crystal  symmetry  system  theory  Curie temperature from linear response [K]
Rh2Co3Fe3  Amm2, No. 38  transition: Curie  r2SCAN linear response, Monte Carlo  1825